DFT results

| Compound | Symmetry | System | Theory | Remark | Result |
|---|---|---|---|---|---|
| InGa3As4 | #221 | - | GFN1-xTB (tight binding) | - | incompressibility 82 GPa |
| Cu2In | #63 | - | BEEF-vdW | - | density of states within about 0.2 eV of the Fermi energy 0.280 states/eV per atom |
| (110) CrRh4 surface | #87 | slab thickness = 12.6 Å | v2-sregTM | - | net spin moment 0.28 μB/atom |
| (11-20) Nb2CuCS2 surface | #156 | slab thickness = 5.0 Å | DFT-r2SCAN | - | E_vac − E_F 4.74 eV |
| Rb2LiCrBr6 | #164 | - | MS1 | - | maximum local spin moment 2.956 μB |
| ZrMnZnCu3 | #160 | - | DFT-r2SCAN | - | formation energy -0.19 eV/atom |
| (11-20) CsNaPH surface | #156 | slab thickness = 20.3 Å | DFT-HSE06 | - | ionisation energy 3.25 eV |
| CrPd9Ag2 | #123 | iron on the chromium site (Fe(Cr)), 1-in-4 replacement | MACE-MPA-0 (machine-learned potential) | not the ground state | substitution energy -0.11 eV |